LuGdO3 in Ia-3, randomly mixed alloy by r2SCAN => avg. NN spacing (Lu–O) 2.25 Å, avg. NN spacing (Gd–O) 2.31 Å